Simulation summary

a mean-field microkinetic model on r2SCAN+rVV10//rev-vdW-DF2 (worse than guessing on published processes) gives thermal ALD of Rh on Rh(100) from [RhCl(PF3)2]2, then N2H4 (doses: 10 Pa for 2 s then 100 Pa for 10 s, with 5 s purges) (remark: this model missed its lab check; self-limited growth; not yet steady) a net areal density of Rh atoms added per cycle at 300 °C of 3.5 atoms/nm².